| formula | case | method | remark | F 1s binding-energy shift excluding final-state relaxation, relative to F bound to N in gaseous NF3 [eV] |
|---|---|---|---|---|
| clean Cu2O(111) surface | F atom (bonded to Cu of the surface; one of 2 alike) of reacted NF3 (split into NO (with O from the slab, with no bond to the surface) and 3 × F (on Cu)), areal coverage of 0.81 per square nanometer | r2SCAN ΔSCF on r2SCAN+rVV10 geometries | not checked against measurements; another termination may be more stable; the surface is metastable, as it has a lower form; includes a rearrangement of the slab; other products may be lower | -3.78 |